Simulation summary

gas-phase dissociative electron attachment e⁻ + AlMe2(vinyl) → AlMe2 + C2H3⁻ / PBE0-D3(BJ)//ωB97X-D3(BJ) (remark: not checked against measurements) / minimum energy thermochemically required for the reaction at 0 K: 3.22 eV
gas-phase dissociative ionization e⁻ + Ru(chd)(CO)3 → Ru(CO)3⁺ + chd + 2 e⁻, chd: 1,3-cyclohexadiene / B2GP-PLYP-D3(BJ)//ωB97X-D3(BJ) (remark: not checked against measurements) / minimum energy thermochemically required for the reaction at 0 K: 10.80 eV
gas-phase dissociative electron attachment e⁻ + SiH2(nBu) → SiH(nBu) + H⁻ / B2GP-PLYP-D3(BJ)//ωB97X-D3(BJ) (remark: not checked against measurements) / minimum energy thermochemically required for the reaction at 0 K: 2.37 eV
gas-phase dissociative ionization e⁻ + Sn(SiMe3)Cl3 → SnCl3⁺ + SiMe3 + 2 e⁻ / PBE0-D3(BJ)//ωB97X-D3(BJ) (remark: not checked against measurements) / minimum energy thermochemically required for the reaction at 0 K: 11.75 eV
polar dissociation of an isolated AsBr3 molecule to AsBr2⁺ and Br⁻ by electron impact / r2SCAN-D4//ωB97X-D3(BJ) (remark: not checked against measurements) / minimum energy thermochemically required for the reaction at 0 K: 7.66 eV
gas-phase dissociative ionization e⁻ + MoOCl(OEt) → MoCl(OEt)⁺ + O + 2 e⁻ / PBE0-D3(BJ)//ωB97X-D3(BJ) (remark: not checked against measurements) / minimum energy thermochemically required for the reaction at 0 K: 13.81 eV
gas-phase dissociative electron attachment e⁻ + ZnCl(NEtMe) → Zn(NEtMe)⁻ + Cl / r2SCAN-D4//ωB97X-D3(BJ) (remark: not checked against measurements) / minimum energy thermochemically required for the reaction at 0 K: 3.27 eV
dissociative electron capture by gaseous Ta(CF3)Cl4 to give Ta(CF3)Cl3 + Cl⁻ / PBE0-D3(BJ)//ωB97X-D3(BJ) (remark: not checked against measurements) / minimum energy thermochemically required for the reaction at 0 K: 0.20 eV
gas-phase dissociative ionization e⁻ + TeMe(SMe) → TeMe + SMe⁺ + 2 e⁻ / PBE0-D3(BJ)//ωB97X-D3(BJ) (remark: not checked against measurements) / minimum energy thermochemically required for the reaction at 0 K: 11.27 eV
the gas-phase dissociative ionization e⁻ + PH2(OSiMe3) → PH2 + OSiMe3⁺ (rearranged) + 2 e⁻ / B2GP-PLYP-D3(BJ)//ωB97X-D3(BJ) (remark: not checked against measurements) / minimum energy thermochemically required for the reaction at 0 K: 9.87 eV
gas-phase reaction e + TiCl(NH3) → NH3⁺ + TiCl + 2e / PBE0-D3(BJ)//ωB97X-D3(BJ) (remark: not checked against measurements; a ground state's spin is unsure) / minimum energy thermochemically required for the reaction at 0 K: 11.13 eV
gas-phase ion-pair formation e⁻ + MoMeCl → MoCl⁺ + CH3⁻ + e⁻ / CCSD(T)//ωB97X-D3(BJ) (remark: not checked against measurements) / minimum energy thermochemically required for the reaction at 0 K: 10.40 eV
gas-phase dissociative electron attachment e⁻ + GeMe(CF3) → Ge(CF3)⁻ + CH3 / PBE0-D3(BJ)//ωB97X-D3(BJ) (remark: not checked against measurements) / minimum energy thermochemically required for the reaction at 0 K: 0.98 eV
the gas-phase dissociative ionization e⁻ + SeS2 → SeS + S⁺ + 2 e⁻ / r2SCAN-D4//ωB97X-D3(BJ) (remark: not checked against measurements) / minimum energy thermochemically required for the reaction at 0 K: 12.89 eV
gas-phase ion-pair formation e⁻ + SnH3(vinyl) → SnH3⁻ + C2H3⁺ + e⁻ / ωB97M-V//ωB97X-D3(BJ) (remark: not checked against measurements) / minimum energy thermochemically required for the reaction at 0 K: 9.81 eV
gas-phase dissociative electron attachment e⁻ + AlCl2(OtBu) → AlCl2 + OtBu⁻ / ωB97M-V//ωB97X-D3(BJ) (remark: not checked against measurements) / minimum energy thermochemically required for the reaction at 0 K: 3.21 eV
the gas-phase dissociative electron attachment e⁻ + SbMe2(iPr) → SbMe2⁻ + iPr / CCSD(T)//ωB97X-D3(BJ) (remark: not checked against measurements) / minimum energy thermochemically required for the reaction at 0 K: 1.38 eV
NiCl⁺ formation from gas-phase NiOCl (e⁻ + NiOCl → NiCl⁺ + O + 2e⁻) / PBE0-D3(BJ)//ωB97X-D3(BJ) (remark: not checked against measurements) / minimum energy thermochemically required for the reaction at 0 K: 12.56 eV
electron-impact ion-pair formation from gas-phase CF3CHFCF3 producing CF3CHF⁻ and CF3⁺, parent molecule: 1,1,1,2,3,3,3-heptafluoropropane / B2GP-PLYP-D3(BJ)//ωB97X-D3(BJ) (remark: not checked against measurements) / minimum energy thermochemically required for the reaction at 0 K: 11.50 eV
EI fragmentation pathway ZrI + e⁻ → Zr⁺ + I + 2e⁻ (gas phase) / ωB97M-V//ωB97X-D3(BJ) (remark: not checked against measurements; includes a large, rough spin-orbit shift; a ground state's spin is unsure; an atom's spin-orbit lowering may be too small) / minimum energy thermochemically required for the reaction at 0 K: 9.67 eV
gas-phase dissociative ionization e⁻ + SnCl3(NEtMe) → SnCl2(NEtMe) + Cl⁺ + 2 e⁻ / r2SCAN-D4//ωB97X-D3(BJ) (remark: not checked against measurements) / minimum energy thermochemically required for the reaction at 0 K: 16.14 eV
gas-phase dissociative electron attachment e⁻ + Se(NEtMe)(OH) → Se(NEtMe)⁻ + OH / ωB97M-V//ωB97X-D3(BJ) (remark: not checked against measurements) / minimum energy thermochemically required for the reaction at 0 K: 1.13 eV
the gas-phase dissociative electron attachment e⁻ + GaMe2(OEt) → GaMe(OEt) + CH3⁻ / ωB97M-V//ωB97X-D3(BJ) (remark: not checked against measurements) / minimum energy thermochemically required for the reaction at 0 K: 3.15 eV
gas-phase electron-impact dissociative ionization e + BCl(NH2)2 → BCl(NH2)⁺ + NH2 + 2e / CCSD(T)//ωB97X-D3(BJ) (remark: not checked against measurements) / minimum energy thermochemically required for the reaction at 0 K: 12.33 eV